First-principles data

When PbFe7(SO4)8(OH)7·H2O (space group P1) is calculated with r²SCAN+U+rVV10, the energy advantage of parallel spin alignment over the best alternative arrangement is -59 meV per magnetic atom.